Computed values

Within optB88-vdW, the point defect Ge_Ga in Hf6RuGa2 in P-62m (sublattice concentration 1/6) is found to have a mean density of states in a window of roughly ±0.4 eV centred on EF of 0.933 states/eV per atom. Within MS0, Ta10IrPd in P-1 is found to have a mean density of states in a window of roughly ±0.4 eV centred on EF of 0.645 states/eV per atom. Within HSEsol, CrZn6 in I4/mmm is found to have a mean density of states in a window of roughly ±0.4 eV centred on EF of 0.272 states/eV per atom and a largest atomic spin magnetic moment of 3.342 μ_B. YAu3Ga2 in P-1 was studied in HSE06, where its mean density of states in a window of roughly ±0.4 eV centred on EF equals 0.285 states/eV per atom. Within PBEsol, the point defect Bi_Sn (6-fold site) in YV6Sn6 in P6/mmm (sublattice concentration 1/18) is found to have a mean density of states in a window of roughly ±0.4 eV centred on EF of 0.648 states/eV per atom. Within r²SCAN, the point defect W_Mo in HfMoSi in P31m (sublattice concentration 1/9) is found to have a mean density of states in a window of roughly ±0.4 eV centred on EF of 0.823 states/eV per atom. Within r²SCAN, the point defect I_Se in Hf6PtSe2 in P31m (sublattice concentration 1/12) is found to have a mean density of states in a window of roughly ±0.4 eV centred on EF of 0.541 states/eV per atom. YIr2 in P63/mmc was studied in WC, where its mean density of states in a window of roughly ±0.4 eV centred on EF equals 0.608 states/eV per atom. Within r²SCAN, Cu2Co2Cl6IBr in P1 is found to have a mean density of states in a window of roughly ±0.4 eV centred on EF of 0.584 states/eV per atom, a degree of spin polarisation around EF of -65.83 % and a largest atomic spin magnetic moment of 2.636 μ_B. The point defect Ga_V× in Heusler VRu2Ga (32-atom host supercell) was studied in HSE06, where its mean density of states in a window of roughly ±0.4 eV centred on EF equals 0.245 states/eV per atom. ZrRh3Ge2 in P63/mmc was studied in HISS, where its mean density of states in a window of roughly ±0.4 eV centred on EF equals 0.216 states/eV per atom. Within PBEsol, the point defect V_N× (next to 2 Hf and 4 Zr) in ordered Hf0.5Zr1.5N in P-3m1 (36-atom host supercell) is found to have a mean density of states in a window of roughly ±0.4 eV centred on EF of 0.742 states/eV per atom.